| Compound | Symmetry | System | Functional | Remark | Result |
|---|---|---|---|---|---|
| Ti3NbC2N2 | R-3m | at 6 GPa | r²SCAN | - | lattice parameter along the a axis 3.040 angstrom; length of lattice vector c 29.80 angstrom; D_calc 6.027 g/cm3; ⟨d_NN⟩ 2.131 angstrom; shortest Ti nearest-neighbour distance 2.121 angstrom; longest Ti bond length in the first coordination shell 2.159 angstrom |
| Ta₅Rh | Cmmm | +1% uniaxial strain parallel to [100] | r²SCAN | - | lattice parameter along the a axis 3.309 angstrom; unit cell dimension b 13.59 angstrom; length of lattice vector c 4.593 angstrom; D_calc 16.20 g/cm3; ⟨d_NN⟩ 2.785 angstrom; shortest Ta nearest-neighbour distance 2.764 angstrom |
| Pu₂Pd₂In | P4/mbm | - | PBEsol | not the ground state | lattice parameter along the a axis 7.430 angstrom; D_calc 12.55 g/cm3; ⟨d_NN⟩ 2.821 angstrom |
| BaFePtP2 | F222 | -3% uniaxial strain along [110] | PBEsol | - | lattice parameter along the a axis 5.429 angstrom; unit cell dimension b 5.395 angstrom; length of lattice vector c 12.63 angstrom; D_calc 8.082 g/cm3; ⟨d_NN⟩ 2.503 angstrom; shortest Ba nearest-neighbour distance 3.281 angstrom |